## rhombohedral Ge3C (R3m, #160)
LDA results
volume: 16.7 A^3/atom

## Pd2PtCo3O6 (C2/m), (100) surface, 12.7 Å film
PET-MAD-S 1.6 (machine-learned potential) results
surface energy γ: 2.66 J/m2

## tetragonal Li2ClBr (P4/mmm, #123), neutral Li_i center, supercell size: 32 atoms, reference: pure elements
PBEsol results
remark: doubtful: it includes the strain energy of another functional's geometry
E_form: 2.15 eV

## trigonal ScInAl2N4 (P3m1, #156), neutral In_Sc center, supercell size: 32 atoms, reference: pure elements
PET-OMat-S (machine-learned potential) results
E_form: 3.65 eV

## cubic Zr4C3N (Pm-3m, #221)
PBEsol results
GH: 183.5 GPa
Hill-averaged Young's modulus: 440.9 GPa
ΔH_mix relative to ZrN (Fm-3m) and ZrC (Fm-3m): -37.13 meV/atom
Voigt-Reuss-Hill Poisson ratio ν_VRH: 0.202
vL (polycrystal): 8.438 km/s
transverse wave speed cT in a polycrystalline solid: 5.159 km/s

## orthorhombic ZrTiH2 (Pmmm, #47), neutral Ti_i center, 32-atom simulation cell
PBE results
max. displacement of host atoms: 1.092 angstrom

## orthorhombic IrCo3(110) (Cmc2_1, #36), film 4.4 angstroms in thickness
PBE results
DOS within ~0.2 eV of EF: 1.295 states/eV per atom
spin polarization around the Fermi energy: -65.92 %
maximum atom-resolved spin moment: 1.942 μB

## tetragonal Sr2ZrRuO6 (I4/m, #87)
WC results
DOS within ~0.4 eV of EF: 0.291 states/eV per atom
spin polarization around the Fermi energy: -60.64 %
maximum atom-resolved spin moment: 1.336 μB

## nitratine (sodium nitrate) (R-3c, #167), Hg_Na center, 1 out of 8
PBEsol+D3 results
remark: doubtful: it includes the strain energy of another functional's geometry
substitution energy E_sub: 4.51 eV

## monoclinic GaAlB2N4(010) (Cm, #8), film 7.1 angstroms in thickness
PBE results
remark: doubtful: it includes the strain energy of another functional's geometry
surface energy γ: 1.13 J/m2

## L10-ordered MnGa(110), film 11.5 angstroms in thickness
PBE results
DOS within ~0.2 eV of EF: 0.655 states/eV per atom
spin polarization around the Fermi energy: -18.71 %
maximum atom-resolved spin moment: 3.268 μB

## Al3Ga3As4P2 (Cm)
r2SCAN+D3(BJ) results
reciprocal of the direction-averaged inverse hole effective mass: 0.233 m₀

## hexagonal MnPdGe (P-62m, #189)
r²SCAN results
remark: doubtful: it includes the strain energy of another functional's geometry
ΔHf: -0.40 eV per atom

## monoclinic Pt3Zn3Al2 (Pm, #6), neutral V_Pt center (site 2 of 3), 32-atom simulation cell
PBEsol results
DOS within ~0.4 eV of EF: 0.284 states/eV per atom

## cubic Li3Cd(110) (Fm-3m, #225), film 4.7 angstroms in thickness
PBEsol+D3 results
vacuum work function: 3.10 eV

## rhombohedral Si2CGe(11-20) (R3m, #160), film 7.1 angstroms in thickness
PBE results
mean distance to the closest neighbouring atom: 2.008 angstrom
extent of the slab's atomic coordinates along the surface normal: 6.535 angstrom
minimum atomic pair distance r_min: 1.822 angstrom

## tetragonal HfZrN2 (P4/mmm, #123)
r²SCAN results
DOS within ~0.4 eV of EF: 0.300 states/eV per atom

## trigonal SnZnSeTe (P3m1, #156), Cu_Sn center (3-fold site), 1 out of 8
B3LYP results
remark: doubtful
cell spin magnetic moment: 0.000 μB
maximum atom-resolved spin moment: 0.000 μB

## tetragonal Co2Cu (I4/mmm, #139)
r²SCAN results
magnetic moment per atom: 1.20 Bohr magnetons per atom

## wurtzite indium antimonide(10-10) (P6_3mc, #186), film 15.9 angstroms in thickness
r²SCAN results
calculated smallest direct gap: 0.724 eV
experimental value: bulk InSb (zincblende, F-43m): band gap = 0.17 eV (300 K)

## cubic PtHg4 (Im-3m, #229), Mg_Hg center, 12.5% Mg doping
r²SCAN results
DOS within ~0.4 eV of EF: 0.185 states/eV per atom

## chalcopyrite-type zinc germanium phosphide(110), film 5.8 angstroms in thickness
PET-OMat-S+D3(BJ) (machine-learned potential) results
surface energy γ: 1.05 J/m2

## monoclinic AlGaCl6 (C2, #5), two-dimensional (2D) nanosheet, 1 monolayer
PBE+D3(BJ) results
energy of cleavage: 0.18 J/m2

## hexagonal HfSTe (P-6m2, #187), Sb_S center, 1 out of 8
r2SCAN+rVV10 results
DOS within ~0.4 eV of EF: 0.333 states/eV per atom